formula & method & remark & result \\
\hline
crystalline OsPt electrode on amorphous ZrO$_{2}$, interfacial oxygen 7 nm⁻² & r2SCAN with HSE06 band edges & a learned potential made the glass; doubtful & Schottky barrier Φ$_{p}$ 1.906 eV \\
crystalline Ir$_{3}$Nb electrode on amorphous ZrO$_{2}$, interfacial oxygen 4.5 nm⁻² & r2SCAN with HSE06 band edges & a learned potential made the glass; doubtful & Schottky barrier Φ$_{p}$ 3.037 eV \\
GaN with an amorphous Ti$_{0.7}$Sc$_{0.3}$O$_{1.13}$N$_{0.48}$ overlayer & r2SCAN with hybrid band edges & a learned potential made the glass & VBO (barrier for holes) 0.064 eV \\
crystalline Mo$_{3}$NbN$_{4}$ electrode on amorphous Al$_{2}$O$_{3}$ & r2SCAN with HSE06 band edges & a learned potential made the glass; doubtful & Schottky barrier Φ$_{p}$ 4.582 eV \\
monolayer BiOI on Ni(100) & r2SCAN+rVV10 with HSE06 band edges & this method failed a lab check: a barrier's change between two contacts, against spectra & Schottky barrier Φ$_{p}$ 2.517 eV \\
4H-SiC with an amorphous Hf$_{0.8}$Ga$_{0.2}$O$_{1.9}$ overlayer & r2SCAN with hybrid band edges & a learned potential made the glass & VBO (barrier for holes) 2.046 eV \\
crystalline Rh electrode on amorphous HfO$_{2}$ & r2SCAN with HSE06 band edges & a learned potential made the glass; doubtful & Schottky barrier Φ$_{p}$ 2.988 eV \\
crystalline AlTi electrode on amorphous HfSiO$_{4}$, interfacial oxygen 4.5 nm⁻² & r2SCAN with HSE06 band edges & a learned potential made the glass; doubtful & Schottky barrier Φ$_{p}$ 4.662 eV \\